As on Al's site in α-Al2O3 (space group R-3c) (charge -1, spin 1/2, about C3 symmetry) was studied in DD-PBE0 on HSE06 geometries, where its net spin on all the Al atoms equals 0.02 electrons, its net spin on all the As atoms equals 0.66 electrons and its net spin on all the O atoms equals 0.33 electrons. A vacancy of Al next to a vacancy of N in wurtzite AlN (space group P63mc) (charge -1, spin 1/2, about Cs symmetry) was studied in DD-PBE0 on HSE06 geometries, where its net spin on all the Al atoms equals 0.72 electrons and its net spin on all the N atoms equals 0.28 electrons.